α-quartz SiO2 (P3221), Ir on Si's site, charge -3, spin 1, about C1 symmetry, nucleus: Si with 4 O at 1.56 to 1.65 Å, 3.36 Å from the atom with the most spin by DD-PBE0 on HSE06 geometries (remark: the ground state is unsure; the isotropic part lacks core polarization) → isotropic ²⁹Si hyperfine parameter A_iso -3.46 MHz, ²⁹Si anisotropic HFCC A_aniso (A∥ = A_iso + 2A_aniso) -0.87 MHz